{"formula": "TiAuAl", "sg": "P63/mmc", "case": "(11-20) surface, 6.6 Å film", "xc": "r2SCAN", "density of states within about 0.2 eV of the Fermi energy [states/eV per atom]": 0.984}
{"formula": "TaIrNiZn", "sg": "I-4m2", "case": "(100) surface, 3.9 Å film", "xc": "HSE06", "density of states within about 0.2 eV of the Fermi energy [states/eV per atom]": 0.266}
{"formula": "CuAu2Sc3", "sg": "P4/mmm", "case": "(110) facet, 11.7 Å thick film", "xc": "PBEsol", "density of states within about 0.2 eV of the Fermi energy [states/eV per atom]": 0.805}
{"formula": "InAg2Y", "sg": "Fm-3m", "case": "(110) facet, 9.7 Å thick film", "xc": "LDA", "density of states within about 0.2 eV of the Fermi energy [states/eV per atom]": 0.616}